crystal  space group  case  method  remark  result
BaSrIn2Al2 intermetallic  P4mm  -  hybrid DFT (HSE06)  -  computed E_gap 0.0 eV
Cd3ZnSe2Te2  R3m  -  optPBE-vdW  -  ΔHf -0.5 eV atom⁻¹
MgIn2GeN4  I-42m  -1.5% biaxial strain in the (100) plane  MS1  -  volume per atom 13 Å^3/atom
Mg3Co2Ga intermetallic  P4/mmm  -  hybrid DFT (HSE06)  doubtful: it relaxed to a cell whose proportions differ from the given one's by over 8%  aggregate shear-wave velocity VS 2.878 km s⁻¹; Debye temperature (elastic) 368.2 K
Mg2Pd3Sb  P-3m1  -2.4% biaxial strain in the (0001) plane  DFT (r2SCAN)  -  volume per atom 16 Å^3/atom
Ga5N2P2Sb  R3m  -  hybrid DFT (HSE06)  -  computed E_gap 0.0 eV
molybdenum tungsten nitride (Mo2WN6)  C222  -  BEEF-vdW  -  average electron effective mass 0.22 m0
Ru2Pt intermetallic  C2/c  -  PET-OMat-S (machine-learned potential)  -  volume per atom 14 Å^3/atom
cadmium tin selenide (Cd3SnSe4)  I-42m  -  HSEsol  -  lowest zone-centre optic mode frequency (negative when imaginary) 33.49 cm⁻¹
MnCo3Ga4 intermetallic  P4/mmm  -  DFT (r2SCAN)  doubtful: the cells may be in different spin or electronic states, so their differences needn't come from the stated change  volume per atom 12 Å^3/atom
Ni2AuCu  Cmmm  -  PET-OMat-S (machine-learned potential)  -  bulk modulus 170 GPa
InGa3Sb2As2  R3m  -  DFT (LDA)  -  ΔHf -0.2 eV atom⁻¹
scandium indium gallium oxide (Sc2InGaO6)  P-3m1  [0001] axis strained uniaxially by -2%  RS-DDH  -  computed minimum vertical band gap 4.116 eV
In3Ga2P2Sb3  R3m  -0.5% uniaxial strain along [0001]  DFT-PBEsol  -  E_strain 0.203 meV per atom; longitudinal stress in uniaxial tension (+) or compression (−) -0.455 GPa
IrSiTe  P21/c  -  hybrid DFT (HSE06)  -  computed minimum vertical band gap 1.811 eV
AlGa4PAs4  R3m  at 2 GPa  GFN1-xTB (tight binding)  -  volume per atom 23 Å^3/atom
Mg3Hg2ZnSe6  P3m1  -  DFT-PBEsol  without LO-TO splitting  highest Γ-point phonon frequency 315 cm⁻¹
aluminum tin selenide (Al2SnSe)  I-42d  -  vdW-DF2  -  volume per atom 30 Å^3/atom
VWCN  Pmn21  -  DFT-PBEsol  -  average DOS within approximately ±0.2 eV of the Fermi level 0.146 states/eV per atom; Voigt–Reuss–Hill shear modulus 270.5 GPa; Hill-averaged Young's modulus 654.9 GPa; polycrystalline Poisson's ratio ν (Hill average) 0.211; isotropic aggregate VP 8.004 km s⁻¹; aggregate shear-wave velocity VS 4.846 km s⁻¹
rubidium lithium aluminum fluoride (Rb2LiAlF6)  P-3m1  -  MGGAC  doubtful  hole effective mass (harmonic mean over directions) 7.599 m0
Al2PSb  R3m  (10-10) biaxial strain, ε = -3%  PET-OMAD-S+D3(BJ) (machine-learned potential)  -  isotropic average of the lattice thermal conductivity tensor at 300 K 20.57 W/m-K; lattice thermal conductivity perpendicular to the c axis at 300 K 21.94 W/m-K; κL,c(300 K) 17.81 W/m-K; direction-averaged lattice contribution to the thermal conductivity at 300 K with every element isotopically pure 20.73 W/m-K
Ag2HgSnS2Se2  Fmm2  (001) biaxial strain, ε = -1.2%  DFT (LDA)  -  E_strain 1.083 meV per atom; avg. in-plane stress (+ = tension) -0.584 GPa
Hf2Si2SeS  P4mm  -  N12  -  ΔHf -1.2 eV atom⁻¹
iron aluminum silicide (Fe4Al3Si)  P4/mmm  -  HISS  -  volume per atom 11 Å^3/atom